With optB88-vdW, we obtain for a (100)-oriented tetragonal Ti2Pd2Ag surface (P4/mbm) (14.8 Å thick film) (remark: doubtful: it includes the strain energy of another functional's geometry) a surface energy per unit area of 1.97 J/m2.